1. rhombohedral Sr₂BaAsPO₈ [R3m]: mBEEF median energy of optical transitions 11.80 eV